Simulation summary

| formula | symmetry | case | method | remark | formation energy E_f [eV] |
|---|---|---|---|---|---|
| WMo | Cmmm | neutral W vacancy, 32-atom cell, Mo-rich | SevenNet-0 (machine-learned potential) | - | 2.74 |
| Ti8C5 | R-3m | neutral C vacancy (site 2 of 3), 26-atom cell, Ti-rich | GGA-PBEsol | - | -0.27 |
| SiGe | P1 | neutral Ge vacancy (site 2 of 4), 32-atom cell, Ge-rich | MACE-MPA-0 (machine-learned potential) | - | 2.04 |
| SnSiC2 | P63mc | neutral Si interstitial, 32-atom cell, from the pure elements | PET-OMat-S (machine-learned potential) | - | 6.15 |
| Au₂ClBr | I4₁md, No. 109 | neutral Cl antisite on the Br site, (001) biaxial strain ε = -2.4%, 32-atom cell, relative to the pure elements | PET-OMat-S (machine-learned potential) | - | -0.28 |
| Ba₂TiPbO₆ | P4mm, No. 99 | neutral Ba-site vacancy, 30-site supercell, all Δμ = 0 relative to the elemental phases | r²SCAN | doubtful | 9.80 |
| A15 Nb3Ga | Pm-3n | neutral Nb vacancy, 32-atom cell, Nb-rich | GGA-PBE | - | 1.83 |
| Zr₂S₂SeTe | - | neutral S-site vacancy (site 2 of 2) in a sheet, 36-site supercell, all Δμ = 0 relative to the elemental phases | MACE-MPA-0 (machine-learned potential) | - | 2.57 |
| TaNbC₂ | P4/mmm, No. 123 | neutral C-site vacancy (next to 2 Nb and 4 Ta), 32-site supercell, all Δμ = 0 relative to the elemental phases | DFT-LDA | - | 0.59 |
| 15R-ZnS | R3m | neutral Zn vacancy (site 5 of 5), 40-atom cell, S-rich | DFT-LDA | - | 2.13 |
| GeBi₂Te₄ | R3̄m, No. 166 | neutral Bi-site vacancy, 28-site supercell, all Δμ = 0 relative to the elemental phases | rev-vdW-DF2 | - | 2.18 |
| PdSeS | P2₁2₁2₁, No. 19 | neutral Se antisite on the S site, 24-site supercell, all Δμ = 0 relative to the elemental phases | GGA-PBE | doubtful: it includes the strain energy of another functional's geometry | 0.24 |
| TiW₇ | P2/m, No. 10 | neutral W-site vacancy (site 3 of 4), 32-site supercell, μ_Ti at the Ti-rich limit | r²SCAN | doubtful: it includes the strain energy of another functional's geometry | 4.43 |
| Al4Se3S | P3m1 | neutral Se-on-S antisite, 32-atom cell, from the pure elements | r2SCAN+D3(BJ) | - | 0.42 |
| Mg₃ZnO₄ | R3̄m, No. 166 | neutral Mg-site vacancy (site 2 of 2), 32-site supercell, all Δμ = 0 relative to the elemental phases | DFT-LDA | doubtful: it includes the strain energy of another functional's geometry | 8.54 |
| stannite Cu2CdGeSe4 | I-42m | neutral Cu-on-Ge antisite, 32-atom cell, from the pure elements | r²SCAN | - | 1.03 |
| Mo4S6TeSe | Cm | neutral Se-on-S antisite (site 4 of 6), 24-atom cell, from the pure elements | r2SCAN+rVV10 | doubtful: it includes the strain energy of another functional's geometry | 0.41 |
| MnFeCoGa | F4̄3m, No. 216 | neutral Fe antisite on the Co site, 32-site supercell, all Δμ = 0 relative to the elemental phases | GGA-PBEsol | doubtful | 0.16 |
| B2 AgCd | - | neutral Ag-site vacancy, 32-site supercell, μ_Ag at the Ag-rich limit | GGA-PBEsol | - | 0.46 |
| molybdenum monoarsenide | P6₃/mmc, No. 194 | neutral Mo-site vacancy (site 1 of 2), 32-site supercell, μ_Mo at the Mo-rich limit | DFT-LDA | doubtful: it includes the strain energy of another functional's geometry | 1.57 |
| Ga₃AlO₆ | R3, No. 146 | neutral O-site vacancy (site 2 of 2), 40-site supercell, all Δμ = 0 relative to the elemental phases | DFT-LDA | doubtful: it includes the strain energy of another functional's geometry | 5.86 |
| NbMo2S3Se3 | P3m1 | neutral S vacancy (site 1 of 3), 36-atom cell, from the pure elements | DFT-LDA | doubtful: it includes the strain energy of another functional's geometry | 3.43 |
| Pb5S4Se | C2/m | neutral S-on-Pb antisite (next to 4 S and 2 Se), 30-atom cell, from the pure elements | PET-OMat-S (machine-learned potential) | - | 2.42 |
| In₄Ga₃AlN₈ | Cm, No. 8 | neutral interstitial Cu, 32-site supercell, all Δμ = 0 relative to the elemental phases | GGA-PBEsol | - | 3.47 |